Computed values

| crystal | case | theory | remark | result |
|---|---|---|---|---|
| CsCl-type RuSi(110) slab with Ru/Si termination and a CHC adsorbate layer | 0.97 nm² of surface per periodic cell | rev-vdW-DF2 | the surface itself rearranges | electron work function at a surface coverage of 11.3 nm⁻² 3.61 eV; mean atoms-in-molecules (Bader) net charge per adsorbate at 11.3 per square nanometre -0.83 e |
| gas-phase dissociative ionization e⁻ + AlCl2(NMe3) → AlCl2 + NMe3⁺ + 2 e⁻ | - | CCSD(T)//ωB97X-D3(BJ) | not checked against measurements | 0 K thermochemical threshold energy 9.30 eV |
| gaseous Si2H5(NiPr2) | name: (diisopropylamino)disilane | r2SCAN-D4//ωB97X-D3(BJ) | this method's mean absolute error is over its lab check's limit; the ion is at best metastable | adiabatic electron affinity EA_ad -0.42 eV |
| wurtzite GaN | fluorine at an interstitial site, in the lowest-lying minimum on its diffusion path | GGA-PBEsol | a rival form or path lies close; not checked against measurements | defect relaxation volume in charge state -1 at EF = E_VBM 8.2 Å3; relaxation volume in charge state -1 with the Fermi level at the conduction band minimum 2.6 Å3 |
| polar Pca2₁ phase of HfO2 with 3.12 cat.% Sr and compensating vacancies on 1.56% of O sites | biaxially strained (-2%) (111) film, one Hf31SrO63 special quasi-random supercell, monodomain state, direction 1 the long axis and direction 3 the polar axis, with P measured from fluorite | r2SCAN+rVV10 | not checked against measurements | elastic constant C44 98 GPa; elastic constant C55 100 GPa; elastic constant C66 136 GPa |
| electron-impact cracking of IrI(CO) gas to IrI⁺ + CO + 2e⁻ | - | PBE0-D3(BJ)//ωB97X-D3(BJ) | not checked against measurements; a ground state's spin is unsure | 0 K thermochemical threshold energy 11.17 eV |
| aqueous-phase conversion of [NbOF2(OH)2(H2O)]⁻ to [NbOF3(OH)(H2O)]⁻ by HF with release of H2O | - | r2SCAN-D4/SMD//B3LYP-D4 with 12 explicit outer waters | not checked against measurements, and ωB97M-V/SMD's mean absolute error on binding constants is 1.8 log units | log Keq at 25 °C 2.7 |
| gas-phase dissociative electron attachment e⁻ + tBu → CMe2 + CH3⁻ | parent molecule: tert-butyl radical | PBE0-D3(BJ)//ωB97X-D3(BJ) | not checked against measurements; a ground state's spin is unsure | 0 K thermochemical threshold energy 4.29 eV |